{"compound": "amorphous indium gallium zinc oxide with an atomic ratio of In:Ga:Zn = 10:1:1", "system": "In atom (neighbours O at 2.08, 2.10, 2.17, 2.19 and 2.23 Å; nearest metal Zn at 3.15 Å; 2.33 Å from the defect) at an O vacancy (charge +2; the missing O was bonded to 2 In and 1 Zn; nearest metals Zn at 1.9 Å, In at 2.2 Å, In at 2.3 Å, In at 3.2 Å and In at 3.5 Å)", "method": "HSE06 ΔSCF on r²SCAN geometries", "remark": "not checked against measurements; a learned potential made the glass; without the cell's charged background, about 0.2 eV higher per unit of positive charge", "In 3d core-level shift (CLS) from the mean In binding energy in the pristine film [eV]": 0.44}